Calculations on substitutional Pb on the Sn site in SnZnCrSe4 (#74) (on 1 of 4 sublattice sites) with hybrid DFT (HSE06) (remark: doubtful: the cells may be in different spin or electronic states, so their differences needn't come from the stated change) yield a density of states within about 0.4 eV of the Fermi level of 0.188 states/eV per atom, a spin polarisation near the Fermi level of 57.29 %, a net spin moment of the cell of 11.98 μB and a largest spin moment on one atom of 3.244 μB.
Calculations on Sc substituting for V in 1T-VS2 (P-3m1) (1 in 9) with rVV10 yield a density of states within about 0.4 eV of the Fermi level of 0.610 states/eV per atom, a spin polarisation near the Fermi level of 34.16 %, a net spin moment of the cell of 5.873 μB and a largest spin moment on one atom of 0.757 μB.
With DFT (r2SCAN), we obtain for neutral As on the Te site (site 2 of 2) in La8AsP3Te4 (#166) (32 atoms/cell) a density of states within about 0.4 eV of the Fermi level of 0.399 states/eV per atom.
With TM, we obtain for a neutral Ca vacancy in Ca2HfIr3 (P63/mmc) (36-atom cell) a density of states within about 0.4 eV of the Fermi level of 0.610 states/eV per atom.
With vdW-DF3-opt1, we obtain for Sr2AgGeSi2 (Fmmm) a density of states within about 0.4 eV of the Fermi level of 0.241 states/eV per atom.
Calculations on neutral Sr on the Mg site in SrMg2Ag2Sn2 (#166) (28 atoms/cell) with optB88-vdW yield a density of states within about 0.4 eV of the Fermi level of 0.266 states/eV per atom.
With WC, we obtain for substitutional Ag on the Al site in Heusler NbRu2Al (dopant: Ag, 25%) a density of states within about 0.4 eV of the Fermi level of 0.556 states/eV per atom.
With r2SCAN-L, we obtain for Ca5Si2Bi (#69) a density of states within about 0.4 eV of the Fermi level of 0.307 states/eV per atom.
With OFR2, we obtain for substitutional Ag on the Rh site (next to 2 Rh and 6 Sn) in Rh3Sn4 (#166) (on 1 of 12 sublattice sites) a density of states within about 0.4 eV of the Fermi level of 0.421 states/eV per atom.
Calculations on substitutional Sn on the Al site in Mn4AlGe (#26) (on 1 of 4 sublattice sites) with DFT-PBEsol (remark: doubtful: it relaxed to a cell whose proportions differ from the given one's by over 8%) yield a density of states within about 0.4 eV of the Fermi level of 0.892 states/eV per atom, a spin polarisation near the Fermi level of 11.59 %, a net spin moment of the cell of 29.85 μB and a largest spin moment on one atom of 2.104 μB.
Calculations on Li substituting for Zn (14-fold site) in NbCu2Zn3 (P4/mmm) (1 in 12) with DFT-PBEsol yield a density of states within about 0.4 eV of the Fermi level of 0.360 states/eV per atom.
Calculations on a Mn substitutional (11-fold site) in omega-phase Ti (on 1 of 36 sublattice sites) with DFT (r2SCAN) yield a density of states within about 0.4 eV of the Fermi level of 1.057 states/eV per atom.